First-principles data

## GaInSSe (space group P3m1), (0001) in-plane biaxial strain of +1.2%
PW91 results
calculated Eg (direct): 0.440 eV

## ZrPdSn (space group F-43m), +1.5% biaxial strain in the (111) plane, other dimensions held
HSE06 results
calculated Eg (direct): 1.356 eV